Calculated properties

an isolated pair of neutral Li and Kr atoms, lowest electronic state found, spin-unrestricted
functional: scalar-relativistic r²SCAN
2M_S at R = 1.4 Å: 1
2M_S at R = 1.5 Å: 1
2M_S at R = 1.6 Å: 1
2M_S at R = 1.8 Å: 1
2M_S at R = 2 Å: 1
2M_S at R = 2.2 Å: 1

gaseous V(NHtBu)4
functional: PBE0-D3(BJ)
V-N bond distance, center to ligand: 1.852 Å
q_IAO of the central V: 1.30 e
Bader charge of the central V atom: 1.98 e

InGaZnO4 (P2/m, no. 10), F substitutional on O complexed with a Li substitutional on Zn, Ga and Zn ordered in rows, charge +1, spin 1/2, on the O site with 3 In and 1 Zn at a mean 2.12 Å, about Cs symmetry, nucleus: Ga with 5 O at 1.85 to 2.09 Å, 1.97 Å from the atom with the most spin, mean of 2 alike
functional: r²SCAN on HSE06 geometries
⁶⁹Ga quadrupole coupling constant: 17.5 MHz
spin-up minus spin-down electron count in the atom's Voronoi cell: -0.009 electrons

monoclinic ZrO2, Bi substitutional on Zr
functional: HSE06
nearest-neighbour Bi–O distance, charge state +1: 2.06 Å
displacement of Bi from the lattice site in charge state +1: 0.04 Å
nearest-neighbour Bi–O distance, charge state -1: 2.17 Å
displacement of Bi from the lattice site in charge state -1: 0.08 Å